According to r2SCAN, the AlAgCo2(11-20) surface (P3m1) (5.4 Å film) has an average nearest-neighbor distance of 2.429 Å, a vertical distance between the film's topmost and bottommost nuclei of 4.357 Å and a minimum nearest-neighbour distance of 2.307 Å.

At the TASK level, a sheet of FeMoO4Cl (P4/nmm) (2 layers) (remark: not the ground state) shows a largest single-site spin moment (m_max) of 4.183 μ_B.

According to HSE06+D3, a sheet of Sb6Se2Te7 (Cm) (2 layers) has a calculated energy gap of 0.72 eV.

According to r2SCAN, the (010) surface of Hf2N (Pnnm) (10.9 Å film) has a surface energy of 2.67 J m-2.

According to WC, the PbAgAsS3(001) surface (P21/c) (10.9 Å film) has an E_vac − E_VBM of 5.30 eV.

At the PBEsol level, SnCoTcTi (F-43m) shows an electronic density of states near the Fermi level (within about 0.2 eV) of 0.224 states/eV per atom and a mean Fermi velocity ⟨vF⟩ of 1.966 10⁵ m/s.

According to r2SCAN+D3(BJ)-ATM, Al4GaNAs4 (Cm) has a ΔEf of -0.58 eV per atom.

According to PBEsol, Fe8Pt2NiPd (C2/m) has a calculated energy gap of 0.00 eV.

At the PBEsol level, the CoSi(100) surface (P21/c) (7.6 Å film) shows a work function of 4.81 eV. When CoSi (P213) is measured, the work function is 4.87 eV (polycrystal).

At the r2SCAN level, V2OF4 (C2/c) (remark: doubtful) shows a CBM effective mass of 4.63 m₀.

At the r2SCAN-L level, a neutral Se interstitial in LaAgSeTe (R-3m) (32-atom cell, from the pure elements) (remark: doubtful: it includes the strain energy of another functional's geometry) shows a formation energy of 0.53 eV.

According to HSE06, a neutral As vacancy (site 4 of 5) in Ga3Al3NAs5 (Pm) (24-atom cell, from the pure elements) (remark: doubtful: it includes the strain energy of another functional's geometry) has a formation energy of 3.18 eV.

At the r2SCAN level, the CrMn2CGe(100) surface (I4/mcm) (10.4 Å film) (remark: doubtful) shows a work function of 3.83 eV.

At the HISS level, the GaPd2RhSc4(10-10) surface (R-3m) (4.0 Å film) shows a calculated energy gap of 0.00 eV.

At the r2SCAN level, substitutional palladium on the iridium site in AlIr2Y3Mg3 (P31m) (1 in 6) shows a lattice parameter a of 7.314 Å, a c-axis lattice parameter of 4.190 Å, a mean distance between the dopant and its 9 nearest neighbours of 2.998 Å and a relative change in volume per atom of 0.830 %.

According to r2SCAN, substitutional tin on the germanium site in In4BaGe2 (P42/mnm) (1 in 8) has a lattice parameter a of 9.187 Å, a c-axis lattice parameter of 4.558 Å, a mean distance between the dopant and its 6 nearest neighbours of 3.077 Å and a relative change in volume per atom of 1.532 %.